Simulation summary

## scandium antimonide Sc₂Sb [#129]
r2SCAN meta-GGA results
remark: metallic, and in good metals electrons carry most of the heat
carrier thermal conductivity at 300 K according to the Wiedemann–Franz law: 16 W/(m K)
bulk/shear modulus ratio: 1.64
vl: 5.26 km s⁻¹
transverse sound velocity: 3.05 km s⁻¹
Debye velocity: 3.39 km s⁻¹
Debye temperature (ΘD): 353 K
lower limit of lattice thermal conductivity: 0.78 W/(m K)

## ordered Ba₀.₅Sr₀.₅GaAl [#99]
r2SCAN meta-GGA results
remark: metallic, and in good metals electrons carry most of the heat
carrier thermal conductivity at 300 K according to the Wiedemann–Franz law: 20 W/(m K)
bulk/shear modulus ratio: 1.27
vl: 3.97 km s⁻¹
transverse sound velocity: 2.46 km s⁻¹
Debye velocity: 2.71 km s⁻¹
Debye temperature (ΘD): 271 K
lower limit of lattice thermal conductivity: 0.56 W/(m K)